Compound  Theory  Remark  Work of separation [J/m²]  Work of adhesion (at most twice the metal's surface energy) [J/m²]  Contact angle [degrees]
Cu(001) in contact with Ga<sub>2</sub>O<sub>3</sub>(010) (β-gallia structure)  r2SCAN+rVV10  this method failed a lab check: a work of adhesion's change between two substrates  1.81  1.81  96